When Ag2CuIn4(100) surface (No. 12) (11.9 Å film) is calculated with PBEsol, the surface energy per unit area is 0.89 J m-2. When Hf2PdNi3Al2(11-20) surface (No. 156) (10.2 Å film) is calculated with MS-B86bl (remark: doubtful: it includes the strain energy of another functional's geometry), the surface energy per unit area is 2.11 J m-2. When Na2AgAsS4(100) surface (No. 82) (7.0 Å film) is calculated with PBEsol, the surface energy per unit area is 0.20 J m-2. We ran r²SCAN+SOC on the (100) surface of LaZn2GaAl (Imm2) (10.5 Å film) and found that its surface energy per unit area is 1.29 J m-2. We ran LDA on Zr6C3N2(110) surface (No. 12) (14.1 Å film) (remark: doubtful: it includes the strain energy of another functional's geometry) and found that its surface energy per unit area is 2.72 J m-2. We ran MACE-MPA-0 (machine-learned potential) on SnTe3(110) surface (No. 123) (18.9 Å film) and found that its surface energy per unit area is 0.15 J m-2. We ran r²SCAN+D3(BJ) on Ag2HgGeTe4(100) surface (No. 121) (15.8 Å film) (remark: doubtful: it includes the strain energy of another functional's geometry) and found that its surface energy per unit area is 0.48 J m-2. We ran TM on Hf2Ni(101) surface (No. 140) (10.0 Å film) (remark: doubtful: it includes the strain energy of another functional's geometry) and found that its surface energy per unit area is 2.34 J m-2. We ran PET-MAD-S 1.6 (machine-learned potential) on the (100) surface of Ca3Ag2F8 (P2/m) (20.0 Å film) and found that its surface energy per unit area is 0.40 J m-2. We ran PBEsol on SrMgGe(001) surface (No. 62) (4.2 Å film) and found that its surface energy per unit area is 0.67 J m-2. When the (010) surface of SrZnGa (Imm2) (11.3 Å film) is calculated with PET-MAD-S 1.6 (machine-learned potential), the surface energy per unit area is 0.85 J m-2. When Pd8CuSi2(001) surface (No. 71) (5.7 Å film) is calculated with PET-MAD-S 1.6 (machine-learned potential), the surface energy per unit area is 1.46 J m-2.